Simulation summary

Compound  Symmetry  System  Functional  Remark  Result
AuCu2In  P3m1  using the AuAg2In cell parameters  PW91  doubtful  mean Fermi velocity 9.408 10⁵ m/s
hcp Ag  P63/mmc  -  r²SCAN  doubtful  mean Fermi velocity 13.76 10⁵ m/s
TiIn2  I4/mmm  -  GGA-PBE  -  mean Fermi velocity 3.725 10⁵ m/s
alpha-Ti  -  at 3 gigapascals  r²SCAN  doubtful  mean Fermi velocity 3.067 10⁵ m/s
alpha-Zr  P63/mmc  +1.2% uniaxial deformation along [11-20]  GGA-PBE  doubtful  mean Fermi velocity 2.942 10⁵ m/s
ZrS  P4/nmm  sheared by +6.75% between the [100] and [001] axes  AM05  doubtful  mean Fermi velocity 4.980 10⁵ m/s
hcp Zn  -  -  GGA-PBEsol  doubtful  mean Fermi velocity 13.55 10⁵ m/s
α′-Ag3In  Pm-3m  -  PBEsol+D3(BJ)  -  mean Fermi velocity 12.66 10⁵ m/s
B2 PdCu  Pm-3m  -  LDA  -  mean Fermi velocity 3.800 10⁵ m/s; Drude plasma energy (mean over directions) 6.096 eV; resistivity times mean free path, ρλ (mean over directions) 8.326 10⁻¹⁶ Ω m²
B2 IrAl  Pm-3m  -  PW91  -  mean Fermi velocity 4.341 10⁵ m/s; Drude plasma energy (mean over directions) 4.413 eV; resistivity times mean free path, ρλ (mean over directions) 22.57 10⁻¹⁶ Ω m²
breithauptite (NiSb)  -  -  LDA  doubtful  mean Fermi velocity 6.116 10⁵ m/s
Ti2AlCu  P4mm  -  GGA-PBEsol  -  mean Fermi velocity 2.401 10⁵ m/s; shear modulus (Hill average) 62.88 GPa; Young's modulus (Hill average) 162.1 GPa; elastic constant C11 191.7 GPa; elastic constant C12 67.88 GPa; elastic constant C13 114.7 GPa
tetragonal TiH2  -  at 3 gigapascals  GGA-PBEsol  doubtful  mean Fermi velocity 2.535 10⁵ m/s
L12 TiPd3  Pm-3m  using the TiZn3 cell parameters  r²SCAN  -  mean Fermi velocity 2.726 10⁵ m/s; Drude plasma energy (mean over directions) 2.703 eV; resistivity times mean free path, ρλ (mean over directions) 30.67 10⁻¹⁶ Ω m²
hcp La  P63/mmc  -2.25% biaxial strain parallel to (10-10)  r²SCAN  doubtful  mean Fermi velocity 3.241 10⁵ m/s
Ba  Im-3m  at 4.5 gigapascals  GGA-PBE  -  mean Fermi velocity 4.678 10⁵ m/s; Drude plasma energy (mean over directions) 4.263 eV; resistivity times mean free path, ρλ (mean over directions) 14.61 10⁻¹⁶ Ω m²
ZrHfN2  P-6m2  -  GGA-PBE  doubtful  mean Fermi velocity 4.744 10⁵ m/s
hcp Cd  -  +1.5% (10-10) biaxial strain, out-of-plane dimension fixed  r²SCAN  -  mean Fermi velocity 13.32 10⁵ m/s; Drude plasma energy (mean over directions) 7.757 eV; resistivity times mean free path, ρλ (mean over directions) 12.79 10⁻¹⁶ Ω m²; mean in-plane stress, positive in tension 1.684 GPa
niccolite (NiAs)  -  -1% biaxial strain parallel to (0001)  revPBE  doubtful  mean Fermi velocity 5.263 10⁵ m/s
B2 ZrRu  Pm-3m  -  r²SCAN  doubtful  mean Fermi velocity 6.779 10⁵ m/s
GaAu  P4/nmm  -  GGA-PBEsol  doubtful  mean Fermi velocity 8.346 10⁵ m/s
beta1-Ni3Si  -  -  GGA-PBE  -  mean Fermi velocity 1.609 10⁵ m/s
RuCu2Al  P-3m1  -  WC  doubtful  mean Fermi velocity 3.128 10⁵ m/s
L12 TiPt3  -  -  GGA-PBE  -  mean Fermi velocity 2.646 10⁵ m/s
MoPt  Pmma  -  GGA-PBEsol  -  mean Fermi velocity 3.778 10⁵ m/s; shear modulus (Hill average) 157.3 GPa; Young's modulus (Hill average) 403.1 GPa; Poisson's ratio (Hill average) 0.281; longitudinal speed of sound in a polycrystal 5.639 km/s; transverse speed of sound in a polycrystal 3.112 km/s
TaAl  Pm-3m  -  GGA-PBE  doubtful  mean Fermi velocity 4.059 10⁵ m/s
B2 WMo  -  -  optB88-vdW  doubtful  mean Fermi velocity 5.912 10⁵ m/s
B2 TaMo  -  -  MS2  doubtful  mean Fermi velocity 8.044 10⁵ m/s
CuAu-type NaBi  -  -  LDA  -  mean Fermi velocity 10.57 10⁵ m/s
B2 CoAl  -  -1% uniaxial deformation along [001]  optB88-vdW  doubtful  mean Fermi velocity 2.858 10⁵ m/s
PtBi  P63/mmc  on the lattice of PtSn  LDA  doubtful  mean Fermi velocity 8.864 10⁵ m/s
ε-HfH2  I4/mmm  -  AM05  doubtful  mean Fermi velocity 4.999 10⁵ m/s